Task: estimate the PBEsol result for Ge1 Ir1 Sc1 in Pnma (relaxed using the r2SCAN functional, b the shortest axis and c the longest).
Answer: product ρλ of resistivity and mean free path (constant mean free path, along a) 53.2 ×10⁻¹⁶ Ω m², product ρλ of resistivity and mean free path (constant mean free path, along b) 35.6 ×10⁻¹⁶ Ω m², product ρλ of resistivity and mean free path (constant mean free path, along c) 37.6 ×10⁻¹⁶ Ω m² and product ρλ of resistivity and mean free path (constant mean free path, from the conductivity's mean over directions) 40.8 ×10⁻¹⁶ Ω m²

Q: What does PBEsol give for NiZnSb in F-43m (remark: not checked against measurements)?
A: The product ρλ of resistivity and mean free path (constant mean free path) is 9.78 ×10⁻¹⁶ Ω m².

Task: estimate the PBEsol result for rammelsbergite (NiAs2) (r2SCAN cell and atomic positions, with b > a > c).
Answer: product ρλ of resistivity and mean free path (constant mean free path, along a) 15.0 ×10⁻¹⁶ Ω m², product ρλ of resistivity and mean free path (constant mean free path, along b) 16.2 ×10⁻¹⁶ Ω m², product ρλ of resistivity and mean free path (constant mean free path, along c) 12.8 ×10⁻¹⁶ Ω m² and product ρλ of resistivity and mean free path (constant mean free path, from the conductivity's mean over directions) 14.5 ×10⁻¹⁶ Ω m²

Task: estimate the r2SCAN result for N1 V3 Zn2 in P4_132 (r2SCAN-optimized geometry).
Answer: product ρλ of resistivity and mean free path (constant mean free path) 44.7 ×10⁻¹⁶ Ω m²